Computed values

When the reaction Cl* + H* → HCl(g) (recombinative desorption) at neighbouring atoms of two dimers in one row (Ge-Cl and Ge-H) on otherwise clean Ge(001)-2×1, with one B atom as the first atom's partner in its dimer (2.56 nm² cell) is calculated with transition-state theory on r2SCAN+rVV10 (remark: this method missed its lab check on barriers; the products lie above the transition state), the log10 of the rate coefficient for crossing the barrier, in s⁻¹, at 300 °C is -0.9, the log10 of the rate coefficient for crossing the barrier, in s⁻¹, at 400 °C is 1.2 and the log10 of the rate coefficient for crossing the barrier, in s⁻¹, at 500 °C is 2.8.
We ran HSE06 on r2SCAN geometries on an In atom (bonded to 5 O; 3.71 Å from the defect) at an O vacancy (charge +2; the missing O was bonded to 4 In; nearest metals In at 2.2 Å, In at 2.2 Å, In at 2.7 Å, In at 3.4 Å and In at 3.7 Å) in amorphous In-Ga-Zn oxide (In:Ga:Zn = 4:1:1) (remark: such values missed their lab check, which had only other elements; a learned potential made the glass; includes a lasting rearrangement of the glass; the sign means little, as η is near 1) and found that its C_Q (e²qQ/h) of ¹¹⁵In is -234 MHz.
When the reaction [C2H5O]* + Ru(EtCp)2 → EtCp* + [C2H5O]Ru(EtCp) (Ru(EtCp)2 = bis(ethylcyclopentadienyl)ruthenium) at a full inhibitor layer of ethanol (bound by EtOH + OH* → C2H5O* + H2O; 5.6 per nm²), less one molecule per cell, on Cu2O(100) surface bearing 5.6 bridging OH groups per nm², representing the native oxide of copper (1.43 nm² surface unit cell, gas-phase pressure of 10 Pa) is calculated with transition-state theory on rev-vdW-DF2//r2SCAN+rVV10 (remark: not checked against measurements; from a constrained structure, not a true saddle; with estimated vibrations), the log10 of the first-order rate constant for reaction of the adsorbed species, in s⁻¹, at 250 °C is -31.8.
When an ordered monolayer of the thiol C12H26S (R-SH → RS* + ½ H2, R = dodecyl) on bare Ag(111) (5.56 molecules per nm², 2 per cell) is calculated with rev-vdW-DF2 (remark: this kind of calculation missed its lab check; without the metal adatoms that real thiolates bind; such tilts were far too large), the average inclination of the tails to the substrate normal is 16.5 °.
We ran HSE06 at r2SCAN's lattice on substitutional C complexed with a Si vacancy in diamond cubic Si (space group Fd-3m) (charge -1, Cs symmetry, local vibrational mode: the 2nd highest of 2) and found that its harmonic wavenumber for a supercell of 64 lattice sites with single-k-point sampling is 762 1/cm.
We ran r2SCAN+rVV10 on P42/nmc tetragonal Hf0.25Zr0.75O2, Ca on 3.12% of cation sites, compensating O vacancies on 1.56% of O sites (0 GPa, Zr24Hf7CaO63 quasirandom supercell, single configuration) and found that its crystal density is 6.951 g/cm^3 and its ω_eff of the polar phonons is 200 1/cm.
When the recoil ejection of SiF2 from the surface of α-quartz SiO2(0001) with 9.7 geminal silanols per nm², then modified (OH replaced by F: 6.3 per nm²) (T = 0 K, supercell area 1.44 nm², one trajectory following a 17.77 eV outward normal recoil of the whole SiF2 species, with its Si atom 1.28 Å deeper than the topmost atom and 2 Si–O bonds to the surface) is calculated with r2SCAN molecular dynamics (remark: may be off, as the trajectory didn't conserve energy well), the SiF2 height at 7.51 fs relative to its initial position is 0.53 angstrom, the SiF2 height at 16.49 fs relative to its initial position is 1.07 angstrom, the SiF2 height at 26.23 fs relative to its initial position is 1.53 angstrom, the SiF2 height at 42.73 fs relative to its initial position is 2.03 angstrom, the SiF2 height at 84.73 fs relative to its initial position is 2.50 angstrom and the SiF2 height at 200.23 fs relative to its initial position is 3.00 angstrom.
We ran PBEsol (partly with r2SCAN force constants) + T-matrix and Boltzmann transport on substitutional Si on the Sb site in B3 AlSb (net charge -1 per defect, number density 1 x 10^20/cm^3, scattering by free charge carriers excluded) (remark: the same calculation in r2SCAN missed its lab check on dopants that give free carriers) and found that its lattice thermal conductivity at room temperature with defect scattering from the mass difference only is 27.7 W m-1 K-1.
We ran scalar-relativistic r2SCAN on a pair of neutral As and Tc atoms in vacuum (lowest electronic state located, positive if the negative end points away from Tc) and found that its dipole moment at a separation of 0.7 Å is -2.58 D, its dipole moment at a separation of 0.8 Å is -2.84 D, its dipole moment at a separation of 0.9 Å is -2.91 D, its dipole moment at a separation of 1 Å is -2.40 D, its dipole moment at a separation of 1.1 Å is -0.96 D and its dipole moment at a separation of 1.2 Å is -0.25 D.
When gaseous SiH2(vinyl) (name: dihydrido(vinyl)silicon) is calculated with ωB97M-V without VV10//ωB97X-D3(BJ) (remark: not checked against measurements), the average static electronic dipole polarizability is 9.05 Å³.
When 1.5×10²¹ cm⁻³ B-doped Si3Ge (P-4m2 host, Si-site dopant fraction 4.17%) (ordered alloy, periodic array of neutral dopants, site beside 4 Si, at the undoped r2SCAN lattice, site symmetry -42m, no spin-orbit coupling) is calculated with HSE06 on r2SCAN geometries (remark: this method missed its lab check; another form is close in energy, and other methods may prefer it), the c-axis optical mass m*_opt (undoped host, rigid bands, same hole concentration) is 0.374 m0 and the hole optical effective mass perpendicular to c from the rigid bands of the pristine host at equal carrier density is 0.375 m0.
We ran PBEsol (partly with r2SCAN force constants) + T-matrix and Boltzmann transport on H on O's site in α-Al2O3 (space group R-3c) (charge -1, H relaxed off the site, like an interstitial beside a vacancy, no free-carrier scattering, 1e20 defects/cm³, averaged over directions) (remark: the same calculation in r2SCAN missed its lab check on dopants that give free carriers; the defect's scattering is probably a little low) and found that its lattice thermal conductivity κL at room temperature including only the force-constant perturbation of the defect is 27.1 W m-1 K-1.
We ran r2SCAN with HSE06 band edges + a polaron self-interaction correction on interstitial B in B-Ta2O5 (space group C2/c) (remark: a lower state may be missing; the host's gap is unsure) and found that its transition level ε(3+/2+) measured from the VBM is 3.96 eV and its transition level ε(3+/2+) measured down from the CBM is 0.78 eV.
We ran rev-vdW-DF2 on Cl in place of one Al atom 4.0 Å below the Al-terminated Al3Ta(110) surface and found that its height of Cl relative to the top atomic plane of the clean surface is -3.62 angstrom, its off-site displacement of Cl is 0.35 angstrom, its Cl–Ta nearest-neighbour distance is 2.43 angstrom, its Cl–Al nearest-neighbour distance is 2.82 angstrom, its QTAIM charge of Cl is -0.93 e and its Δr_max (host atoms) is 0.11 angstrom.
When free-standing single layer of 1T-SnS2 with one adsorbed hydrogen atom is calculated with HSE06 hybrid DFT, the stable charge state at midgap Fermi level is 1 e, the maximum stable defect charge q_max is 1 e and the minimum stable defect charge q_min is -1 e.
We ran CCSD(T)//ωB97X-D3(BJ) on the loss of Cl⁻ from RhH2Cl on gas-phase electron attachment to leave neutral RhH2 (remark: not checked against measurements; a species has a lower, rearranged form) and found that its thermodynamic threshold energy at 0 K is -0.37 eV.
When the gas-phase dissociative electron attachment e⁻ + SiCl3(dmp) → SiCl2(dmp) + Cl⁻ (dmp: 3-dimethylaminopropyl) is calculated with r2SCAN-D4//ωB97X-D3(BJ) (remark: not checked against measurements), the thermodynamic threshold energy at 0 K is 0.78 eV.
We ran r2SCAN meta-GGA on tetragonal Hf0.5Zr0.5O2:Ge (P42/nmc, Ge at 6.25% of cations) (εxx = εyy = -3% referred to the polar phase's (001) plane, this phase's own lowest-energy orientation, one SQS realization, Hf15Zr15Ge2O64) (remark: not checked against measurements; the tetragonal cell is distorted, and is tetragonal only on average) and found that its ⟨ε∞⟩ is 4.78.
When the As + As system (two neutral atoms in free space) (lowest potential curve found, separated-atom asymptote set to zero) is calculated with scalar-relativistic PBE0 (remark: not checked against measurements), the interatomic potential at 0.6 Å is 973.2 eV, the interatomic potential at 0.7 Å is 555.4 eV, the interatomic potential at 0.8 Å is 314.7 eV, the interatomic potential at 0.9 Å is 187.2 eV, the interatomic potential at 1 Å is 115.9 eV and the interatomic potential at 1.1 Å is 73.31 eV.
When the aqueous Si(SiH3)(OH)2-SiH3 + H2O reaction assisted by H3PO4 (Si–Si cleavage in a cluster model of silicon) (extra explicit H2O: 3, etchant: 1 mol/L, pathway: direct, no adduct) is calculated with ωB97M-V/SMD//B3LYP-D4 (remark: this method missed its lab check), the gas-phase ΔEel part of the activation Gibbs energy at 25 °C is 17.1 kJ mol⁻¹, the continuum solvation contribution to the Gibbs energy of activation at 25 °C is 19.8 kJ mol⁻¹, the ZPE part of the Gibbs barrier (25 °C) is 2.4 kJ mol⁻¹, the thermal contribution to the activation enthalpy (excluding zero-point energy) at 25 °C is -1.2 kJ mol⁻¹ and the −TΔS‡ at 25 °C is 55.4 kJ mol⁻¹.
When a wurtzite-structured Ga0.67Sc0.33N(0001) thin film with molybdenum-terminated MoN(0001) top and bottom electrodes shorted together (8 cation planes thick, ordered alloy with zigzag chains of the rarer cation, NiAs-type MoN strained to fit the film, single domain) is calculated with LDA on r2SCAN+rVV10 geometries (remark: the same calculation in r2SCAN+rVV10 missed its lab check; an interface reacted; includes any change in the interface's bonding), the n-type Schottky barrier for P away from the electrode relative to P toward it is 0.01 eV.
When cubic AlPt (space group P213) is calculated with RPBE + defect scattering theory (remark: not checked against measurements; this defect holds the excess only above a site fraction of about 6e-06 at 400 °C; only the initial slope, as a whole at.% may add far less; may not be converged with the cell's size), the off-stoichiometry residual resistivity coefficient per at.% Al excess, for Al atoms occupying Pt sites at low defect concentration is 31.7 μΩ-cm.
We ran RPBE + Boltzmann transport on V2B3 (space group Cmcm) (remark: the same calculation in r2SCAN missed its lab check) and found that its phonon-limited electrical resistivity along a at 673 K is 38.8 μΩ-cm, its ρb(673 K), phonon-limited is 47.5 μΩ-cm, its ρc(673 K), phonon-limited is 30.5 μΩ-cm and its directionally averaged electron-phonon resistivity at 673 K is 37.7 μΩ-cm.
When gaseous SnH3(SiH3)⁺ (doublet, cation of: trihydrido(silyl)tin) is calculated with ωB97X-D3(BJ), the centre-to-ligand Sn–H distance is 1.683 angstrom, the distance between Sn and Si is 2.866 angstrom, the H–Sn–H angle is 118 ° and the angle H-Sn-Si is 97 °.